a (001)-oriented wolframite-type NiWO$_{4}$ surface (7.3 Å film) was studied in PBEsol+U (remark: not the ground state), where its highest spin magnetic moment among all atomic sites equals 1.730 μ_B.
Within DFT (PBE), a neutral native C interstitial (C$_{\mathrm{i}}$) in zinc blende GeC (space group F$\bar{4}$3m, cubic) (54-atom cell) is found to have a highest spin magnetic moment among all atomic sites of 0.235 μ_B.